Calculated properties

Crystal & Symmetry & lab value & Method & Heat of formation [eV atom⁻¹] \\
\hline
La3InS & Pm-3m & - & DFT (LDA) & -1.0 \\
AlBNP & Pmm2 & - & MS-B86bl & -0.3 \\
CuInZr$_{6}$ & Pm$\bar{3}$ & - & PET-MAD-S 1.6 (machine-learned potential) & -0.1 \\
ordered WNbGe$_{1.5}$Si$_{2.5}$ & P4mm & - & DFT (LDA) & -0.4 \\
Sr2ZnCdO2S2 & Cm & - & DFT-PBEsol & -1.8 \\
NaSe (sodium diselenide) & P$\bar{6}$2m & formation enthalpy -194.2 kJ/mol & PET-MAD-S 1.6 (machine-learned potential) & -1.0 \\
CaZr2Pt3 & P4/mmm & - & MACE-MPA-0 (machine-learned potential) & -1.0 \\
SnSi11 & Pmm2 & - & DFT (LDA) & 0.0 \\
LaMg & Imma & LaMg (Pm-3m): formation enthalpy -5.7 kcal/mol (298 K) & DFT-r2SCAN & -0.1 \\
Y3RuAl3Si2 & P-62m & - & DFT-r2SCAN & -0.8 \\
BaGa$_{2}$Te$_{4}$ & P4/nbm & - & DFT-PBEsol & -0.8 \\
AlNi$_{2}$Sc & P6$_{3}$/mmc & - & DFT-HSE06 & -0.6 \\